Simulation summary

Compound  Space group  System  Method  Remark  Result
ordered In<sub>0.25</sub>Al<sub>0.75</sub>P  P-43m  antimony-for-aluminum substitution (Sb<sub>Al</sub>), ordered alloy, chemical potentials referenced to the elemental phases  HSE  not checked against measurements  defect formation energy at mid-gap 3.14 eV; defect charge state q (E<sub>F</sub> at midgap) 1 e; E<sub>f</sub>(q = +2, E<sub>F</sub> = E<sub>VBM</sub>) 0.78 eV; E<sub>f</sub>(q = +1, E<sub>F</sub> = E<sub>VBM</sub>) 1.94 eV; E<sub>f</sub>(q = 0, E<sub>F</sub> = E<sub>VBM</sub>) 3.49 eV; E<sub>f</sub>(q = -1, E<sub>F</sub> = E<sub>VBM</sub>) 5.82 eV
ordered Mg<sub>0.125</sub>Zn<sub>0.875</sub>Se  F-43m  niobium-for-magnesium substitution (Nb<sub>Mg</sub>), ordered alloy, chemical potentials referenced to the elemental phases  HSE  a hybrid suits this metal reservoir poorly; not checked against measurements  defect formation energy at mid-gap 2.35 eV; defect charge state q (E<sub>F</sub> at midgap) 1 e; E<sub>f</sub>(q = +3, E<sub>F</sub> = E<sub>VBM</sub>) 0.51 eV; E<sub>f</sub>(q = +2, E<sub>F</sub> = E<sub>VBM</sub>) 0.55 eV; E<sub>f</sub>(q = +1, E<sub>F</sub> = E<sub>VBM</sub>) 1.10 eV; E<sub>f</sub>(q = 0, E<sub>F</sub> = E<sub>VBM</sub>) 3.49 eV
Dy2O3  Ia-3  Co on Dy's site, on the 8a site with 6 O neighbours at a mean 2.28 Å, in the growth that favours it most, with chemical potentials relative to the elements of -1.86 eV for Co and -7.83 eV for Dy  r2SCAN with HSE06 band edges  the guest's 4f shell is frozen; not checked against measurements  defect formation energy at mid-gap 1.70 eV
rock-salt lead selenide  Fm-3m  ruthenium at an interstitial site (Ru<sub>i</sub>), μ<sub>i</sub> = μ<sub>i</sub>(pure element) for every species  r2SCAN+rVV10 with HSE06 band edges  a lower state may be missing; not checked against measurements  defect formation energy at mid-gap 2.87 eV; defect charge state q (E<sub>F</sub> at midgap) 1 e
ordered Ga<sub>0.875</sub>Al<sub>0.125</sub>As  F-43m  copper-for-aluminum substitution (Cu<sub>Al</sub>), ordered alloy, chemical potentials referenced to the elemental phases  HSE  not checked against measurements  defect formation energy at mid-gap 2.02 eV; defect charge state q (E<sub>F</sub> at midgap) -2 e; E<sub>f</sub>(q = 0, E<sub>F</sub> = E<sub>VBM</sub>) 2.64 eV; E<sub>f</sub>(q = -1, E<sub>F</sub> = E<sub>VBM</sub>) 2.82 eV; E<sub>f</sub>(q = -2, E<sub>F</sub> = E<sub>VBM</sub>) 3.51 eV
ordered AlSb<sub>0.5</sub>As<sub>0.5</sub>  P-4m2  fluorine-for-antimony substitution (F<sub>Sb</sub>), ordered alloy, chemical potentials referenced to the elemental phases  rev-vdW-DF2 with HSE06 band edges  not checked against measurements  defect formation energy at mid-gap -2.97 eV; defect charge state q (E<sub>F</sub> at midgap) 0.00 e
zirconium silicate (ZrSiO<sub>4</sub>)  I4<sub>1</sub>/amd  cerium-for-silicon substitution (Ce<sub>Si</sub>), μ<sub>i</sub> = μ<sub>i</sub>(pure element) for every species  r2SCAN with HSE06 band edges  not converged with the cell's size; not checked against measurements  defect formation energy at mid-gap 2.50 eV; defect charge state q (E<sub>F</sub> at midgap) 0.00 e
ordered Ga<sub>0.25</sub>Al<sub>0.75</sub>P  P-43m  boron at an interstitial site (B<sub>i</sub>), ordered alloy, chemical potentials referenced to the elemental phases  rev-vdW-DF2 with HSE06 band edges  a lower state may be missing; not checked against measurements  defect formation energy at mid-gap 3.62 eV; defect charge state q (E<sub>F</sub> at midgap) 1 e
BiSbTe<sub>3</sub>  P2/m  hafnium-for-antimony substitution (Hf<sub>Sb</sub>), ordered alloy, chemical potentials referenced to the elemental phases  HSE  an unsure finite-size correction; a hybrid suits this metal reservoir poorly; not checked against measurements  defect formation energy at mid-gap -2.19 eV; defect charge state q (E<sub>F</sub> at midgap) 1 e; E<sub>f</sub>(q = +1, E<sub>F</sub> = E<sub>VBM</sub>) -2.50 eV
monoclinic arsenic triselenide  P2<sub>1</sub>/c  iridium-for-arsenic substitution (Ir<sub>As</sub>), occupying the 4e lattice site, which has 3 selenium nearest neighbours at 2.43 Å on average, with atoms exchanged with the pure elemental phases  HSE  a lower state may be missing; a hybrid suits this metal reservoir poorly; not checked against measurements  defect formation energy at mid-gap 0.86 eV; defect charge state q (E<sub>F</sub> at midgap) 0.00 e; E<sub>f</sub>(q = +2, E<sub>F</sub> = E<sub>VBM</sub>) 0.50 eV; E<sub>f</sub>(q = +1, E<sub>F</sub> = E<sub>VBM</sub>) 0.65 eV; E<sub>f</sub>(q = 0, E<sub>F</sub> = E<sub>VBM</sub>) 0.86 eV; E<sub>f</sub>(q = -2, E<sub>F</sub> = E<sub>VBM</sub>) 3.83 eV
ordered Mg<sub>0.25</sub>Zn<sub>0.75</sub>Se  P-43m  fluorine at an interstitial site (F<sub>i</sub>), ordered alloy, chemical potentials referenced to the elemental phases  r2SCAN with HSE06 band edges  a lower state may be missing; not checked against measurements  defect formation energy at mid-gap -2.56 eV; defect charge state q (E<sub>F</sub> at midgap) -1 e
ferroelectric lithium tantalate  -  cadmium-for-lithium substitution (Cd<sub>Li</sub>), μ<sub>i</sub> = μ<sub>i</sub>(pure element) for every species  HSE  not checked against measurements  defect formation energy at mid-gap 2.15 eV; defect charge state q (E<sub>F</sub> at midgap) 1 e; E<sub>f</sub>(q = +1, E<sub>F</sub> = E<sub>VBM</sub>) -0.56 eV
InAlP2  P-4m2  As on Al's site, with the pure elements as reservoirs  r2SCAN with HSE06 band edges  not checked against measurements  defect formation energy at mid-gap 3.15 eV; defect charge state q (E<sub>F</sub> at midgap) 0.00 e
rhombohedral bismuth telluride  R-3m  sulfur-for-tellurium substitution (S<sub>Te</sub>), 6c lattice site, coordination shell of 3 bismuth and 2 tellurium atoms, mean distance 3.36 Å, atoms exchanged with pure elemental reservoirs  r2SCAN+rVV10 with HSE06 band edges  not checked against measurements  defect formation energy at mid-gap 0.00 eV; defect charge state q (E<sub>F</sub> at midgap) 0.00 e
cadmium telluride (CdTe)  -  titanium-for-cadmium substitution (Ti<sub>Cd</sub>), μ<sub>i</sub> = μ<sub>i</sub>(pure element) for every species  HSE  a hybrid suits this metal reservoir poorly; not checked against measurements  defect formation energy at mid-gap -0.16 eV; defect charge state q (E<sub>F</sub> at midgap) 0.00 e; E<sub>f</sub>(q = +1, E<sub>F</sub> = E<sub>VBM</sub>) -0.87 eV; E<sub>f</sub>(q = 0, E<sub>F</sub> = E<sub>VBM</sub>) -0.16 eV
rhombohedral lanthanum aluminate  R-3c  zinc at an interstitial site (Zn<sub>i</sub>), μ<sub>i</sub> = μ<sub>i</sub>(pure element) for every species  r2SCAN with HSE06 band edges  a lower state may be missing; not checked against measurements  defect formation energy at mid-gap 5.62 eV; defect charge state q (E<sub>F</sub> at midgap) 2 e
InAl3As4  P-43m  interstitial F, an ordered alloy, with the pure elements as reservoirs  rev-vdW-DF2 with HSE06 band edges  a lower state may be missing; not checked against measurements  defect formation energy at mid-gap -3.12 eV; defect charge state q (E<sub>F</sub> at midgap) -1 e
zinc telluride (ZnTe)  -  palladium-for-zinc substitution (Pd<sub>Zn</sub>), μ<sub>i</sub> = μ<sub>i</sub>(pure element) for every species  HSE  a hybrid suits this metal reservoir poorly; not checked against measurements  defect formation energy at mid-gap 1.22 eV; defect charge state q (E<sub>F</sub> at midgap) -1 e; E<sub>f</sub>(q = +1, E<sub>F</sub> = E<sub>VBM</sub>) 1.55 eV; E<sub>f</sub>(q = 0, E<sub>F</sub> = E<sub>VBM</sub>) 1.61 eV; E<sub>f</sub>(q = -1, E<sub>F</sub> = E<sub>VBM</sub>) 2.38 eV; E<sub>f</sub>(q = -2, E<sub>F</sub> = E<sub>VBM</sub>) 3.98 eV
rhombohedral YOF  R-3m  Ca on Y's site, with the pure elements as reservoirs  HSE  a hybrid suits this metal reservoir poorly; not checked against measurements  defect formation energy at mid-gap 2.27 eV; defect charge state q (E<sub>F</sub> at midgap) -1 e; E<sub>f</sub>(q = +2, E<sub>F</sub> = E<sub>VBM</sub>) 1.94 eV; E<sub>f</sub>(q = +1, E<sub>F</sub> = E<sub>VBM</sub>) 2.90 eV; E<sub>f</sub>(q = -1, E<sub>F</sub> = E<sub>VBM</sub>) 5.59 eV
zinc-blende AlP  F-43m  Br on P's site, with the pure elements as reservoirs  r2SCAN with HSE06 band edges  not checked against measurements  defect formation energy at mid-gap 1.11 eV; defect charge state q (E<sub>F</sub> at midgap) 2 e
wurtzite cadmium selenide  -  manganese at an interstitial site (Mn<sub>i</sub>), μ<sub>i</sub> = μ<sub>i</sub>(pure element) for every species  r2SCAN+rVV10 with HSE06 band edges  a lower state may be missing; not checked against measurements  defect formation energy at mid-gap -0.01 eV; defect charge state q (E<sub>F</sub> at midgap) 2 e
ordered PbZr<sub>0.5</sub>Ti<sub>0.5</sub>O<sub>3</sub>  R3m  platinum-for-lead substitution (Pt<sub>Pb</sub>), substitutional 3a site bonded to 9 O, mean bond length at the site 2.77 Å, atoms exchanged with the pure elemental phases  rev-vdW-DF2 with HSE06 band edges  not checked against measurements  defect formation energy at mid-gap 2.82 eV; defect charge state q (E<sub>F</sub> at midgap) 0.00 e
tetragonal perovskite barium titanate  -  iridium-for-barium substitution (Ir<sub>Ba</sub>), μ<sub>i</sub> = μ<sub>i</sub>(pure element) for every species  HSE  the perfect host is probably unstable at 0 K; a hybrid suits this metal reservoir poorly; not checked against measurements  defect formation energy at mid-gap 7.50 eV; defect charge state q (E<sub>F</sub> at midgap) 1 e; E<sub>f</sub>(q = +4, E<sub>F</sub> = E<sub>VBM</sub>) 2.72 eV; E<sub>f</sub>(q = +3, E<sub>F</sub> = E<sub>VBM</sub>) 3.44 eV; E<sub>f</sub>(q = +2, E<sub>F</sub> = E<sub>VBM</sub>) 4.52 eV; E<sub>f</sub>(q = +1, E<sub>F</sub> = E<sub>VBM</sub>) 5.83 eV
zinc-blende ZnSe  F-43m  Er on Zn's site, with the pure elements as reservoirs  HSE  the guest's 4f shell is frozen; not checked against measurements  defect formation energy at mid-gap -1.65 eV; defect charge state q (E<sub>F</sub> at midgap) 1 e; E<sub>f</sub>(q = +1, E<sub>F</sub> = E<sub>VBM</sub>) -2.86 eV
silicon carbodiimide nitride (Si<sub>2</sub>CN<sub>4</sub>)  Aea2  ruthenium-for-silicon substitution (Ru<sub>Si</sub>), μ<sub>i</sub> = μ<sub>i</sub>(pure element) for every species  HSE  a hybrid suits this metal reservoir poorly; not checked against measurements  defect formation energy at mid-gap 5.86 eV; defect charge state q (E<sub>F</sub> at midgap) -1 e; E<sub>f</sub>(q = +1, E<sub>F</sub> = E<sub>VBM</sub>) 4.82 eV; E<sub>f</sub>(q = 0, E<sub>F</sub> = E<sub>VBM</sub>) 6.05 eV; E<sub>f</sub>(q = -1, E<sub>F</sub> = E<sub>VBM</sub>) 8.76 eV; E<sub>f</sub>(q = -2, E<sub>F</sub> = E<sub>VBM</sub>) 13.13 eV
hafnium silicate (HfSiO<sub>4</sub>)  I4<sub>1</sub>/amd  nitrogen at an interstitial site (N<sub>i</sub>), μ<sub>i</sub> = μ<sub>i</sub>(pure element) for every species  rev-vdW-DF2 with HSE06 band edges  a lower state may be missing; not checked against measurements  defect formation energy at mid-gap 4.72 eV; defect charge state q (E<sub>F</sub> at midgap) -1 e
Al<sub>7</sub>BN<sub>8</sub>  Cm  gadolinium-for-aluminum substitution (Gd<sub>Al</sub>), ordered alloy, Wyckoff position 4b coordinated by 4 N atoms at 1.90 Å on average, using elemental reservoirs  HSE  the guest's 4f shell is frozen; not checked against measurements  defect formation energy at mid-gap 1.90 eV; defect charge state q (E<sub>F</sub> at midgap) 0.00 e; E<sub>f</sub>(q = +2, E<sub>F</sub> = E<sub>VBM</sub>) 0.30 eV; E<sub>f</sub>(q = 0, E<sub>F</sub> = E<sub>VBM</sub>) 1.90 eV; E<sub>f</sub>(q = -1, E<sub>F</sub> = E<sub>VBM</sub>) 6.13 eV; E<sub>f</sub>(q = -2, E<sub>F</sub> = E<sub>VBM</sub>) 10.81 eV
ordered Mg<sub>0.75</sub>Cd<sub>0.25</sub>Te  P-43m  potassium at an interstitial site (K<sub>i</sub>), ordered alloy, chemical potentials referenced to the elemental phases  rev-vdW-DF2 with HSE06 band edges  a lower state may be missing; not checked against measurements  defect formation energy at mid-gap -0.12 eV; defect charge state q (E<sub>F</sub> at midgap) 1 e
orthorhombic Sb2Se3  Pnma  interstitial W, with the pure elements as reservoirs  r2SCAN+rVV10 with HSE06 band edges  a lower state may be missing; not checked against measurements  defect formation energy at mid-gap 1.84 eV; defect charge state q (E<sub>F</sub> at midgap) 3 e
zinc-blende ZnS  -  carbon-for-sulfur substitution (C<sub>S</sub>), μ<sub>i</sub> = μ<sub>i</sub>(pure element) for every species  rev-vdW-DF2 with HSE06 band edges  not checked against measurements  defect formation energy at mid-gap 5.38 eV; defect charge state q (E<sub>F</sub> at midgap) -1 e
ordered Hf<sub>0.5</sub>Zr<sub>0.5</sub>O<sub>2</sub>  P2<sub>1</sub>  beryllium-for-zirconium substitution (Be<sub>Zr</sub>), ordered alloy, chemical potentials referenced to the elemental phases  HSE  a hybrid suits this metal reservoir poorly; not checked against measurements  defect formation energy at mid-gap 5.50 eV; defect charge state q (E<sub>F</sub> at midgap) -2 e; E<sub>f</sub>(q = +3, E<sub>F</sub> = E<sub>VBM</sub>) 5.06 eV; E<sub>f</sub>(q = +2, E<sub>F</sub> = E<sub>VBM</sub>) 5.99 eV; E<sub>f</sub>(q = -2, E<sub>F</sub> = E<sub>VBM</sub>) 11.23 eV
cuprite (cuprous oxide)  -  iridium-for-copper substitution (Ir<sub>Cu</sub>), μ<sub>i</sub> = μ<sub>i</sub>(pure element) for every species  r2SCAN with HSE06 band edges  not checked against measurements  defect formation energy at mid-gap 2.19 eV; defect charge state q (E<sub>F</sub> at midgap) 0.00 e